Calculated properties

| crystal | case | method | remark | result |
|---|---|---|---|---|
| freestanding HfO₂ membrane with (-101) faces and 8 cation layers, derived from the monoclinic P21/c polymorph | surface loading of 1 HCl for every 35 Å² of each face | one-shot HSE06 on r2SCAN+rVV10 orbitals and geometries | not checked against measurements; sensitive to the arrangement of H | ionisation energy minus that of the adsorbate-free film (taken from the bulk valence band edge, mean of both sides) 1.09 eV |
| zinc-blende AlN co-doped with 4.17% Ca on the cation sublattice and 4.17% O on the anion sublattice | zero pressure, one Al₄₆Ca₂N₄₆O₂ SQS | r2SCAN | not checked against measurements | a-axis lattice constant 4.400 Å |
| Cu(CH3NC(CH3)NCH2) adsorbed on Cu(111) | - | rev-vdW-DF2 | this method missed its lab check | E_f (vs. Cu(s), CH₄(g), NH₃(g), H₂(g)) 5.31 eV |
| gas-phase dissociative ionization e⁻ + GeMe3Et → GeMe3 + C2H5⁺ + 2 e⁻ | - | ωB97M-V//ωB97X-D3(BJ) | not checked against measurements | thermodynamic energy threshold E_thr at 0 K 11.26 eV |